DFT results

[PBEsol+D3(BJ)] Zn2Si2PSb2As (space group C2): directional harmonic mean hole mass ⟨1/mh*⟩⁻¹ = 0.144 m_0, enthalpy of mixing ΔH_mix from the C2 end members Zn2Si2PAs3 and Zn2Si2PSb3 = 29.13 meV atom⁻¹
[r²SCAN] MnK2H6 (space group Fm-3m, No. 225) (remark: doubtful): directional harmonic mean hole mass ⟨1/mh*⟩⁻¹ = 3.023 m_0
[r²SCAN] ordered Al1.5Ga2.5C3 (space group Pm, No. 6): directional harmonic mean hole mass ⟨1/mh*⟩⁻¹ = 0.452 m_0, median ħω of optical transitions = 5.542 eV, enthalpy of mixing ΔH_mix from the R-3m end members Al4C3 and Ga4C3 = 10.39 meV atom⁻¹
[r2SCAN+D3(BJ)] PtHf3S8 (space group P2/m, No. 10), two-dimensional crystal, thickness of 2 layers: directional harmonic mean hole mass ⟨1/mh*⟩⁻¹ = 0.500 m_0
[r²SCAN] V2CaO6 (space group C2/c, No. 15) (remark: doubtful): directional harmonic mean hole mass ⟨1/mh*⟩⁻¹ = 3.096 m_0
[r2SCAN+rVV10] Mo2S2SeTe (space group C2/m), sheet, 2 layers: directional harmonic mean hole mass ⟨1/mh*⟩⁻¹ = 2.335 m_0
[r²SCAN] AlB2P2As (space group C2, No. 5): directional harmonic mean hole mass ⟨1/mh*⟩⁻¹ = 0.265 m_0
[PBEsol] CaSrGe (space group F-43m, No. 216): directional harmonic mean hole mass ⟨1/mh*⟩⁻¹ = 0.495 m_0, GH = 19.47 GPa, VRH Young's modulus = 48.87 GPa, elastic stiffness coefficient c11 = 73.67 GPa, elastic stiffness coefficient c12 = 13.08 GPa
[PBEsol] CsRbMn2Br6 (space group P-6m2) (remark: not the ground state; doubtful): directional harmonic mean hole mass ⟨1/mh*⟩⁻¹ = 1.067 m_0
[LDA] ordered Sc0.2In0.4Al0.2Ga0.2N (space group Cm, No. 8) (remark: doubtful): directional harmonic mean hole mass ⟨1/mh*⟩⁻¹ = 0.627 m_0
[HSEsol] ordered K2LiAl0.5Ga0.5P2 (space group I222, No. 23) (remark: doubtful): directional harmonic mean hole mass ⟨1/mh*⟩⁻¹ = 1.540 m_0
[r2SCAN+D3(BJ)] SbAsSSe2 (space group Cm, No. 8): directional harmonic mean hole mass ⟨1/mh*⟩⁻¹ = 0.427 m_0, median ħω of optical transitions = 2.659 eV, enthalpy of mixing ΔH_mix from the R-3m end members Sb2SSe2 and As2SSe2 = -1.050 meV atom⁻¹